InHf2S4 (space group Cmcm) / DFT-r2SCAN / net moment: 0.00 μB per atom
RuSi15C16 (space group P3m1) / r²SCANh / net moment: 0.00 μB per atom
Fe3CoRh4 (space group P4/mmm) / DFT-r2SCAN / net moment: 2.04 μB per atom
IrBe4Al (space group F-43m) / DFT-r2SCAN / net moment: 0.00 μB per atom